compound	system	functional	remark	energy of the parent bulk crystal relative to the bulk monoclinic (P21/c) phase [meV per cation]
free-standing (001) slab of polar orthorhombic (Pca21) HfO2 with 6 cation layers	polar direction c, O exchanged for NH at a coverage of 2 per 26 Å² per face, face signs follow the as-cut polarization	LDA on r2SCAN+rVV10 geometries	not checked against measurements	48.6